First-principles data

A surface Ti atom (bonded to H and 5 N; 0.1 Å above the adsorbate-free surface's top heavy atom) beside reacted HBr (split into Br (on Ti) and H (on Ti)) on bare TiN(100) surface (coverage 0.86 per nm²) was studied in r2SCAN+rVV10 (remark: other products may be lower), where its bond distance R(Ti–H) equals 1.75 Å, its length of the shortest titanium–nitrogen bond equals 2.12 Å and its longest Ti–N bond length equals 2.23 Å. Within r2SCAN+rVV10, a surface Ti atom (bonded to H and 8 Si; level with the adsorbate-free surface's top heavy atom) beside intact adsorbed trisilylamine on clean C54-TiSi2(001) (coverage 0.64 per nm²) (remark: the thin slab distorts; the surface is metastable, as it has a lower form; at best metastable, as a reacted form is lower; a bond of the surface opens) is found to have a bond distance R(Ti–H) of 2.05 Å, a length of the shortest titanium–silicon bond of 2.56 Å and a longest Ti–Si bond length of 2.79 Å.